{"compound": "wurtzite GaN", "space_group": "P63mc", "system": "interstitial Au", "method": "r2SCAN meta-GGA", "distance from the Au atom to its nearest neighbour, N (charge +1) [Å]": 1.96, "distance from the Au atom to its nearest neighbour, N (charge 0) [Å]": 1.99}